crystal & space group & case & method & remark & surface energy [J/m²] \\
\hline
Li9BiSb2(001) slab & Immm & 20.8 Å thick film & LDA & doubtful: it includes the strain energy of another functional's geometry & 0.64 \\
Mg2ScPd2(10-11) slab & P-3m1 & 12.7 Å thick film & rev-vdW-DF2 & doubtful: it includes the strain energy of another functional's geometry & 1.19 \\
CsSnF2Br(010) slab & Cm & 3.6 Å thick film & HSE06 & doubtful: it includes the strain energy of another functional's geometry & 0.10 \\
AgZnPS4 & I-4 & (100) surface, 11.3 Å film & r2SCAN & - & 0.30 \\
BaNi3(11-20) slab & R-3m & 8.1 Å thick film & r2SCAN+rVV10 & doubtful: the cells may be in different spin or electronic states, so their differences needn't come from the stated change & 1.47 \\
LuAgTe2 & P-3m1 & (10-10) surface, 11.1 Å film & HSE12s & doubtful: it includes the strain energy of another functional's geometry & 0.48 \\
Zr5C4N & Immm & (010) surface, 9.3 Å film & r2SCAN & - & 1.70 \\
HfIr8(100) slab & I4/mmm & 8.2 Å thick film & r2SCAN & - & 3.09 \\
CsLaTe2 & R3m & (11-20) surface, 4.7 Å film & SevenNet-0 (machine-learned potential) & - & 0.29 \\
ThZrTiO6(010) slab & Cm & 3.9 Å thick film & r2SCAN+rVV10 & doubtful: it includes the strain energy of another functional's geometry & 1.09 \\
TiWN(110) slab & I41md & 6.0 Å thick film & r2SCAN & - & 3.04 \\
Ti2RhNiSb2(11-20) slab & R3m & 8.4 Å thick film & PET-OMat-S (machine-learned potential) & - & 1.30 \\
Sc3NiAu2 & P-3m1 & (10-10) surface, 8.0 Å film & SevenNet-0 (machine-learned potential) & - & 0.93 \\
CsScS2(11-20) slab & P63/mmc & 3.8 Å thick film & HSE06 & - & 0.20 \\
BaBi2O6(010) slab & Fddd & 6.1 Å thick film & r2SCAN+rVV10 & - & 0.92 \\
Hg2SnSiAs4(100) slab & I-4 & 9.0 Å thick film & HISS & doubtful: it includes the strain energy of another functional's geometry & 0.67 \\
TaPd2(100) slab & Immm & 7.1 Å thick film & PBEsol & - & 2.52 \\
WPt5Cu4 & P4/mmm & (110) surface, 5.9 Å film & HISS & doubtful: it includes the strain energy of another functional's geometry & 2.17 \\
CoAl3 & P-3m1 & (11-20) surface, 8.4 Å film & BLYP & doubtful: it includes the strain energy of another functional's geometry & 0.86 \\
TlFeS2(100) slab & C2/m & 10.1 Å thick film & mBEEF & not the ground state; doubtful: it includes the strain energy of another functional's geometry & 0.15 \\
BSi2P & I-42d & (110) surface, 12.3 Å film & r2SCAN+D4 & - & 2.06 \\
NbP2(110) slab & C2/m & 12.0 Å thick film & LDA & doubtful: it includes the strain energy of another functional's geometry & 1.92 \\
CdHg4S2Se3 & Imm2 & (100) surface, 8.5 Å film & LDA & doubtful: it includes the strain energy of another functional's geometry & 0.33 \\
Cd6S2Se3Te(10-10) slab & P31m & 6.4 Å thick film & HSE06 & - & 0.32 \\